Simulation summary

We ran LC-ωPBE-D3(BJ)/SMD//B3LYP-D4 with no outer waters on Mn(H3SiO4)(H2O)5+ + H3SiO4- = Mn(H3SiO4)2(H2O)4 + H2O (aqueous) (ligand, in any protonation state: silicate) (remark: the same calculation in ωB97M-V/SMD missed its lab check; the method's mean absolute error on like measurements is 10.4 log units) and found that its log K for binding at 25 °C is 9.2.
We ran ωB97M-V/C-PCM//B3LYP-D4 with no outer waters on ligand exchange in water (C6H18N4 + [In(H2O)6]³⁺ ⇌ [In(C6H18N4)(H2O)2]³⁺ + 4 H2O) (ligand, in any protonation state: triethylenetetramine) (remark: the same calculation in ωB97M-V/SMD missed its lab check) and found that its log K for binding at 25 °C is 44.1.
We ran LC-ωPBE-D3(BJ)/SMD//B3LYP-D4 with no outer waters on the aqueous-phase ligand exchange equilibrium [Rh(NH3)3(H2O)3]³⁺ + NH3 ⇄ [Rh(NH3)4(H2O)2]³⁺ + H2O (remark: the same calculation in ωB97M-V/SMD missed its lab check; the method's mean absolute error on like measurements is 10.4 log units) and found that its log K for binding at 25 °C is 12.1.
We ran PBE0-D3(BJ)/SMD//B3LYP-D4 with 12 explicit outer waters on the aqueous equilibrium [Ce(H2O)8]³⁺ + C10H12N2O8⁴⁻ ⇌ [Ce(C10H12N2O8)(H2O)2]⁻ + 6 H2O (ligand, in any protonation state: ethylenediaminetetraacetate) (remark: the same calculation in ωB97M-V/SMD missed its lab check; the method's mean absolute error on like measurements is 3.3 log units) and found that its log K for binding at 25 °C is 31.7.